Calculated properties

formula; case; theory; bond distance from ruthenium to the nearest carboxyl oxygen of the ligand [Å]; maximum bond length d(Ru–O) to the ligand's carboxyl oxygen [Å]; shortest bond distance between ruthenium and an aqua ligand [Å]; length of the longest ruthenium–water bond [Å]
aqueous [Ru(C3H2O4)(H2O)4]⁺; "octahedral, doublet, ligand bound by 2 carboxyl O; ligand, in any protonation state: malonate"; B3LYP-D4/C-PCM with no outer waters; 1.970; 2.023; 2.045; 2.125